DFT results

compound; symmetry; case; functional; result
Ba4P2S; Fd-3m; -; r2SCAN-L; calculated direct band gap 1.196 eV
NaHS; P4/nmm, No. 129; -; r2SCAN+D4; calculated direct band gap 3.780 eV
Sn2SrPbO6; P4/mmm, No. 123; at 6 GPa; PBEsol0; calculated direct band gap 5.170 eV
AlNi2Hf2As; I-42d, No. 122; -; GW (G0W0 from HSE06); calculated direct band gap 1.121 eV
C10H8Br2Fe; P21; at 2 GPa; LDA; calculated direct band gap 2.728 eV
AlSe2; P1, No. 1; on the lattice of GaSe2; WC; calculated direct band gap 1.017 eV
ordered CdS0.25Se0.75; Pmm2, No. 25; -; r2SCANh; calculated direct band gap 1.652 eV
InLaRb2O4; P2/m, No. 10; on the lattice of Rb2LaYO4; PBEsol; calculated direct band gap 1.911 eV
PdLi2S2; Cmc2_1, No. 36; -; HSE06; calculated direct band gap 2.477 eV
AlInCu2O4; P2/m, No. 10; +1% biaxial strain in the (100) plane, other dimensions held; HSE06; calculated direct band gap 2.097 eV
PbGe3Se2Te2; Fmm2; -; HISS; "calculated direct band gap 0.735 eV; reciprocal of the direction-averaged inverse hole effective mass 0.141 m₀"
OsBeSi; I4mm, No. 107; -; r2SCAN; calculated direct band gap 1.715 eV
Ga2SeS; R3m; +2% biaxial strain in the (0001) plane; r2SCAN+D4; calculated direct band gap 1.320 eV
F; Cmce; at 8 GPa; HSE06+D3; calculated direct band gap 6.144 eV
Mg2AuInS4; I-42m; +2% biaxial strain in the (001) plane; HSE06; "calculated direct band gap 2.212 eV; reciprocal of the direction-averaged inverse hole effective mass 0.616 m₀; total energy per atom referenced to zero strain 3.126 meV per atom; average of the two in-plane principal stresses (tension taken as positive) 1.086 GPa"
ordered Zn0.4Hg0.6Te; I-4m2, No. 119; on the lattice of Cd2Hg3Te5; TASK; calculated direct band gap 0.439 eV